Calculated properties

According to DFT-r2SCAN, yavapaiite-type BaZrP2O8 has a lowest Γ-point phonon frequency excluding acoustic modes (imaginary reported as negative) of 42.70 1/cm, a mean electronic dielectric constant ε∞ of 2.891 and a directionally averaged long-wavelength refractive index of 1.700.